Calculated properties

Calculations on an ordered alloy with Sb on 1 of 16 Cu sites in Cu (Fm-3m) (neutral Cu15Sb cell of symmetry Im-3m, in tension along [110], other stresses relaxed) with r²SCAN yield a length of the most stretched Cu–Cu bond at 8.1% tensile strain of 2.787 Å, a length of the most stretched Cu–Cu bond at 8.8% tensile strain of 2.808 Å and a length of the most stretched Cu–Cu bond at 10% tensile strain of 2.854 Å.
With PBEsol ΔSCF on r2SCAN+rVV10 geometries, we obtain for a Hf atom (bonded to 4 O, and to Ru of the surface) of intact adsorbed Hf(OtBu)4 on clean Ru(0001) surface (surface coverage 0.63 nm⁻²) (remark: its lab check passed, but had no case like this; its calibration, in a metal, may not carry over; less sure for a transition metal in a compound) a Hf 4f7/2 core-level binding energy relative to E_F (calibrated against one experimental peak) of 15.12 eV.
With r2SCAN+rVV10, we obtain for a surface O atom (bonded to H and Ge, and to Al of the adsorbate; 0.1 Å below the adsorbate-free surface's top heavy atom) beside the adsorbed product of the step O-H* + AlMe2(OiPr) → O-AlMe(OiPr)* + CH4 on Ge(100)-(2×1), with one OH and one H on each dimer, and every OH on the same side of the row (coverage 0.78 per nm²) (remark: the product may have lower forms) a d_O-H of 0.96 Å, a d_O-Ge of 1.91 Å and a distance from surface O to the bonded Al atom of the adsorbate of 1.93 Å.
Calculations on a nearest-neighbor Ti_Si–C_Si pair in β-Si₃N₄ (P6₃/m) (charge -3, spin 1/2, about C1 symmetry, nucleus: Si with 4 N at 1.67 to 1.76 Å, 3.32 Å from the atom with the most spin) with r2SCAN on HSE06 geometries yield a spin density integrated over the atom's Voronoi cell of 0.006 electrons.
Calculations on the recoil ejection of Br from the surface of amorphous InGaZnO₄ loaded with 0.9 nm⁻² HBr, starting from the bare surface (Br knocked outward at 0° to the surface normal, no atom higher, 2 Br-Zn bonds to the substrate, 1.16 nm² supercell at 0 K) with PBEsol on r2SCAN geometries (remark: not checked against measurements; not converged with the k-mesh; a learned potential made the glass) yield a vertical dissociation energy for removing a neutral bromine atom at fixed geometry of 4.14 eV.
Calculations on a Zn atom (bonded to 4 O; 3.87 Å from the defect) at interstitial H (charge -1; as H on metal; nearest metals Zn at 1.7 Å, Zn at 1.7 Å, Zn at 2.6 Å, Zn at 2.7 Å and Zn at 2.9 Å) in a-In-Zn-O (cation ratio In:Zn = 1:2) with LAK on r2SCAN geometries (remark: such values missed their lab check; a learned potential made the glass; usually not the lowest form at this charge; includes a lasting rearrangement of the glass) yield a C_Q(⁶⁷Zn) of -25.1 MHz.
Calculations on an O vacancy with added H near the interface of amorphous HfO2 on amorphous Al2O3 (0.9 Å into the amorphous Al2O3 from interface 1) with TASK (remark: one site in one model; includes a wider rearrangement of the stack; the same calculation in HSE06 missed its lab check) yield a (+1/-1) charge transition level above the a-HfO₂ VBM of 4.34 eV.
Calculations on the reaction O-H* + InMe2(dmp) → O-InMe(dmp)* + CH4 (first ligand exchange; dmp = 3-dimethylaminopropyl) on hydroxylated bixbyite In₂O₃(111), OH_br density = 3.4 nm⁻² (br = bridging) (surface supercell of 1.78 nm²) with transition-state theory on HSE06-D3(BJ)//r2SCAN+rVV10 (remark: r2SCAN+rVV10 missed its lab check on barriers; a higher saddle may lie on the way) yield a log10(k/s⁻¹) from the adsorbed state at 100 °C of 2.4, a log10(k/s⁻¹) from the adsorbed state at 200 °C of 4.5, a log10(k/s⁻¹) from the adsorbed state at 300 °C of 5.9 and a log10(k/s⁻¹) from the adsorbed state at 400 °C of 6.9.